| formula | space group | system | theory | remark | result |
|---|---|---|---|---|---|
| Sc5Te3 | P63/mcm, #193 | (10-10) surface plane, top layer Te, then Sc | r2SCAN | - | outward relaxation of surface Te atoms relative to the slab center 0.10 Å |
| Ca4LaO(BO3)3 | Cm | Zr on La's site | r2SCAN with HSE06 band edges | further charges may be stable | unpaired-electron count n_unp at a net charge of +1 0.00; unpaired-electron count n_unp at a net charge of 0 1 |